First-principles data

When a Ga atom (bonded to 5 O; to 4 O without the defect; 2.47 Å from the defect) at interstitial H (charge +1; as a hydroxyl; nearest metals Ga at 2.3 Å, Ga at 2.5 Å, In at 3.2 Å, Ga at 3.4 Å and In at 3.5 Å) in amorphous InGaZnO4 (cooled at 270 K/ps) is calculated with r²SCAN (remark: such values missed their lab check; a learned potential made the glass; includes a lasting rearrangement of the glass), the gallium-71 quadrupolar coupling C_Q is 19.7 MHz and the asymmetry parameter η of the electric field gradient tensor is 0.46. We ran optB88-vdW//rev-vdW-DF2 on the reaction SiH2F* → SiH2* + F* on Mo(111) (remark: not checked against measurements) and found that its energy change of the surface reaction, each species adsorbed on its own is -0.17 eV. When the reaction O-H* + Ru(EtCp)(NC4H4) → O-Ru(NC4H4)* + EtCpH (Ru(EtCp)(NC4H4) = (ethylcyclopentadienyl)(pyrrolyl)ruthenium) on amorphous Al2O3 with 7.2 OH per nm² (1.11 nm² cell) is calculated with ωB97M-V//r²SCAN+rVV10 (remark: not checked against measurements; one patch of a glass that a learned potential made; the slab has a lower form), the reaction energy from the separated reactants to the adsorbed products is 0.31 eV, the ΔE, separated reactants → separated products is 1.84 eV, the ΔE_rxn (separated reactants → separated products, surface annealed) is 1.48 eV and the desorption energy E_des of the gas-phase product is 1.52 eV. When a free-standing (011) slab of polar orthorhombic (Pca21) HfO2 with 8 cation layers (slab at -1.5% equibiaxial strain, polar axis along [001], coverage of 1 OH⁻ (positive face) and 1 H⁺ (negative face) per 36 Å²) is calculated with r²SCAN+rVV10 (remark: not checked against measurements), the mean M–(μ_2-O) bond distance on the face with negative bound charge is 2.04 Å, the mean QTAIM charge of O coordinated by 2 cations at the negative-polarization surface is -1.31 e, the mean M–(μ_3-O) bond distance on the face with negative bound charge is 2.10 Å, the mean QTAIM charge of O coordinated by 3 cations at the negative-polarization surface is -1.31 e, the average cation–OH bond length for 2-fold coordinated OH on the negative polar surface is 2.18 Å and the mean net charge from Bader analysis of OH with 2 cation neighbours on the polarisation's negative face is -0.71 e.